First-principles data

Q: What does r²SCAN give for Ca2AsSb2 [Immm]?
A: The E_f is -0.9 eV atom⁻¹.

Task: estimate the HISS result for CsKCaBrI3 [#44] (remark: without LO-TO splitting).
Answer: maximum zone-center phonon frequency (no LO-TO splitting) 221 cm^-1

Q: What does HISS give for Ti2Rh4SiGe [#65] (-0.75% isotropic strain within the (001) plane)?
A: The density of states within about 0.2 eV of the Fermi energy is 0.101 states/eV per atom, the ΔE vs. the undeformed cell is 2.766 meV atom⁻¹ and the ⟨σ_∥⟩ (tension positive) is -4.395 GPa.

Task: estimate the rev-vdW-DF2 result for Ge3As4 [Fd-3m].
Answer: volume per atom 23 Å^3/atom

Q: What does MACE-MPA-0 (machine-learned potential) give for Y5AlSb6 [#146]?
A: The C44 is 13.21 GPa, the Poisson's ratio ν_H in the Hill approximation is 0.346, the aggregate compressional wave velocity V_P is 3.926 km/s, the speed of sound (shear waves, polycrystal) is 1.907 km/s and the elastic Debye temperature θ_D is 193.4 K.

Q: What does LDA give for InAl2NAs2 [#156] (-1.5% isotropic strain within the (0001) plane)?
A: The ΔE vs. the undeformed cell is 5.067 meV atom⁻¹ and the ⟨σ_∥⟩ (tension positive) is -2.821 GPa.

Task: estimate the rVV10 result for W3MoSe8 [#187] (+1.2% isotropic strain within the (0001) plane).
Answer: ΔE vs. the undeformed cell 3.816 meV atom⁻¹ and ⟨σ_∥⟩ (tension positive) 2.340 GPa

Task: estimate the r2SCAN+D3(BJ) result for rhombohedral elemental selenium [#148] (at 4 gigapascals).
Answer: calculated band gap E_g 1.3 eV
As measured, Se (rhombohedral (Se6 rings), R-3) at ambient pressure has a band gap of 1.9 eV.